First-principles data

Mg2SeTe (11-20) (space group R-3m), slab thickness = 8.0 Å by HSE06 hybrid DFT → mean nearest-neighbor separation 2.613 Å, height difference between the highest and lowest nuclei in the film 6.913 Å, minimum atomic pair distance r_min 2.539 Å